Simulation summary

H-terminated InN(0001)-(2×2) with N adatoms, reaction GeH4(g) + H* → GeH3* + H2(g) (exchange with a surface group; the molecule's H atom bonds to the surface group's H atom, and the rest of the molecule stays on the surface) at a surface N adatom, surface supercell of 1.30 nm²
functional: HSE06-D3(BJ)//r2SCAN+rVV10
remark: not checked against measurements
activation barrier, largest rise from a minimum to a saddle: 1.59 eV
ΔE‡ measured from the infinitely separated reactants: 1.11 eV
reverse activation energy from an intermediate: 2.33 eV
overall energy barrier including desorption (largest rise from any state to a later one): 1.59 eV

Cl-covered Si(001)-2×1, band of the symmetric Si-Cl stretch of Cl bonded to Si (mixed with the Ge-Si stretch of Si bonded to three Cl and Ge; one mode per cell) at the reacting site after the step SiCl2(g) + Cl* → SiCl3* (at a surface Ge atom next to Si), 2.4 nm² cell
functional: rev-vdW-DF2
remark: not checked against measurements; the product may have lower forms
infrared intensity I_⊥ (per cell, field perpendicular to the surface plane): 17 km/mol

anatase titania, nitrogen-for-oxygen substitution, overall spin moment 1 μB when the defect charge is +4, 2 μB when it is +3, metastable arrangement when it is +4
functional: DFT-HSE06
remark: it has rearranged away from the named sites; one charge is never the lowest (negative U); from an extrapolated curve; such values missed their lab check
Franck–Condon relaxation energy in charge state +3 after a vertical transition from charge state +4: 3.88 eV

amorphous In-Ga oxide (In:Ga = 2:1), O atom (bonded to 3 In; 2.95 Å from the defect) at an O vacancy holding one H (charge +1; as H on metal; the missing O was bonded to 2 In and 1 Ga; nearest metals Ga at 1.9 Å, In at 2.1 Å, In at 2.7 Å, In at 3.3 Å and In at 3.5 Å)
functional: DFT-r2SCAN
remark: such values missed their lab check; a learned potential made the glass
¹⁷O quadrupolar coupling constant C_Q: 5.77 MHz
asymmetry parameter of the nuclear quadrupole interaction: 0.38